Calculated properties

Q: What does DFT-HSE06 give for orthorhombic YMgPO2N2 (Pnma)?
A: The calculated lowest direct bandgap is 4.53 eV and the calculated energy gap including spin-orbit interaction is 4.53 eV.

Task: estimate the DFT-HSE06 result for tetragonal Ag2BeSiTe4 (I-4).
Answer: calculated energy band gap 1.69 eV

Q: What does DFT-r2SCAN give for orthorhombic Mn3PtB4 (Pmmm)?
A: The cell volume per atom is 9.5 Å^3/atom.

Q: What does DFT-r2SCAN give for orthorhombic Ba2ZrSe2S2 (Pnma)?
A: The cell volume per atom is 32.6 Å^3/atom.

Task: estimate the DFT-HSE06 result for B1 AgF.
Answer: calculated lowest direct bandgap 3.05 eV and calculated energy gap including spin-orbit interaction 1.31 eV
Measurements on it find a smallest direct gap of 4.63 eV (single crystal, direct transition at zone centre) and a band gap of 2.8 eV.

Task: estimate the DFT-HSE06 result for cubic KPbOF (F-43m).
Answer: calculated energy band gap 3.86 eV

Task: estimate the DFT-r2SCAN result for cubic ScNi2 (Fd-3m).
Answer: shear modulus G 68 GPa and modulus of elasticity 178 GPa

Task: estimate the DFT-r2SCAN result for orthorhombic LaTi3NbN5 (Cmc21).
Answer: shear modulus G 112 GPa and modulus of elasticity 280 GPa

Q: What does DFT-r2SCAN give for orthorhombic KTa3O8 (Cmcm)?
A: The bulk modulus B is 68 GPa.

Task: estimate the DFT-r2SCAN result for rhombohedral Ta3C2As2 (R-3m).
Answer: mass per unit volume 11.82 g/cm3, energy above the convex hull of competing phases 221 meV/atom, cohesion energy 6.77 eV per atom and density of states at the Fermi level 0.51 per eV per atom

Q: What does r2SCAN+rVV10 give for triclinic NH4Tl3Ge4Cl12 (P1)?
A: The shear modulus G is 4 GPa and the modulus of elasticity is 10 GPa.

Task: estimate the r2SCAN+rVV10 result for hexagonal NaLiGe2N2 (P63/mmc).
Answer: cell volume per atom 13.0 Å^3/atom

Q: What does RPBE give for a (010) slab of orthorhombic Li4MgO3 (Imm2)?
A: The ΔE_H (RPBE) is 0.68 eV.

Q: What does r2SCAN+rVV10 give for trigonal CaZn2As2 (P-3m1)?
A: The mass per unit volume is 5.19 g/cm3, the energy above the convex hull of competing phases is -95 meV/atom and the cohesion energy is 3.14 eV per atom.
Experimentally, it has a density of 5.06 g/cm³ (CaAl2Si2 type, X-ray density, X-ray diffraction).

Task: estimate the DFT-r2SCAN result for orthorhombic La2MgTe3Se (Pnma).
Answer: bulk modulus B 40 GPa

Task: estimate the DFT-HSE06 result for monoclinic Mg3HgO2F4 (C2/m).
Answer: calculated energy band gap 5.55 eV

Q: What does DFT-r2SCAN give for a neutral Sr vacancy in SrFeIr3In2Ge4 (Cm)?
A: The net moment change per monovacancy (ΔM_vac) is 0.13 μB.

Task: estimate the DFT-r2SCAN result for a (100) slab of monoclinic LiAg23RuSb7O32 (C2).
Answer: surface formation energy 0.83 J/m^2

Task: estimate the DFT-r2SCAN result for cubic RbBaSnNbO6 (F-43m).
Answer: net magnetization 0.00 μB per atom

Q: What does r2SCAN+rVV10 give for Hf21Te6Se8 (Imm2) (no spin)?
A: The heat of formation is -0.92 eV per atom.

Task: estimate the r2SCAN+rVV10 result for rhombohedral Li2VF6 (R-3).
Answer: bulk modulus B 34 GPa

Q: What does DFT-r2SCAN give for a (101) slab of orthorhombic ReNi2 (Immm) (slab: large)?
A: The *H2O adsorption energy ΔE from r2SCAN is -0.82 eV, the *NH3 adsorption energy ΔE from r2SCAN is -1.33 eV and the r2SCAN adsorption energy difference (H2O minus NH3) is 0.51 eV.

Q: What does r2SCAN+rVV10 give for orthorhombic Ir2Te3Se3 (Pmn21) (no spin)?
A: The cell volume per atom is 23.1 Å^3/atom.

Task: estimate the DFT-r2SCAN result for the (01-11) surface of Nd2O3 (P-3m1) (remark: 4f levels left out).
Answer: ionisation energy 5.31 eV

Task: estimate the DFT-r2SCAN result for orthorhombic VCoGe (Pnma).
Answer: calculated energy band gap 0.00 eV

Q: What does the RPA on parting layers (on PBEsol's orbitals, with r2SCAN+rVV10's spacing and relaxation) give for rhombohedral NaSnP (R3m)?
A: The E_exf (RPA) is 63.7 meV Å⁻².

Task: estimate the G0W0 from r2SCAN (with r2SCAN's spin-orbit coupling added) result for rhombohedral Y2Sc2O4(OH)2Se (R-3m).
Answer: calculated G0W0+SOC direct band gap 3.13 eV and calculated minimum direct gap minus fundamental gap from G0W0 with spin-orbit coupling 0.00 eV

Task: estimate the DFT-r2SCAN result for triclinic Pt10As3Te17 (P1).
Answer: net magnetization 0.00 μB per atom

Q: What does r2SCAN+U give for monoclinic MoTeO6 (P2/c)?
A: The bulk modulus B is 81 GPa.

Q: What does DFT-r2SCAN give for orthorhombic TiPt2 (Immm)?
A: The shear modulus G is 81 GPa and the modulus of elasticity is 218 GPa.

Task: estimate the r2SCAN+rVV10 result for hexagonal Sc2Te3 (P63/mcm).
Answer: net magnetization 0.00 μB per atom

Task: estimate the DFT-r2SCAN result for tetragonal AcCo2Si2 (P4/nmm).
Answer: cell volume per atom 17.1 Å^3/atom